First-principles data

## C adatom sitting over a second-layer C, with a dangling bond and three Si back-bonds, near the SiO$_{2}$ interface on polar 4H-SiC faces, 0.5 Å into the amorphous SiO2 from interface 1, the Si face, (0001), of 4H-SiC against SiO2, total charge +1, reaction: among the atoms of C-H + H on an anion, a step that breaks C-H and C-H and forms C-C, Si-C and H-H
hybrid DFT (HSE06) results
remark: one path at one site in one model; this method missed its lab check
energy of the initial state relative to the neutral dangling bond alone, H2 in the gas and a hole at the valence edge of 4H-SiC: -4.53 eV
energy of the final state relative to the neutral dangling bond alone, H2 in the gas and a hole at the valence edge of 4H-SiC: -2.43 eV